Simulation summary

Q: What does r2SCAN+U give for triclinic ZnCo(PO4)(OH) (P-1)?
A: The maximum local moment m_max is 2.64 μB, the volume magnetization μ0M is 0.00 T and the energetic preference for ferromagnetism over the lowest-lying alternative ordering is -1 meV per magnetic atom.

Task: estimate the r2SCAN+rVV10 result for La2AcTl (P4/mmm).
Answer: formation energy per atom -0.28 eV atom⁻¹